First-principles data

Sb substituting for Mo (next to 3 S and 3 Se) in Mo2V2S5Se3 (space group P1) (1 in 4) was studied in r2SCAN+D3(BJ) (remark: doubtful: a missing or small moment may come from starting with too little spin, or none), where its density of states within about 0.4 eV of the Fermi energy equals 0.495 states/eV per atom.
Within HISS, an Y substitutional on Ti in B2 TiRu (space group Pm-3m) (1 in 16) is found to have a density of states within about 0.4 eV of the Fermi energy of 0.132 states/eV per atom.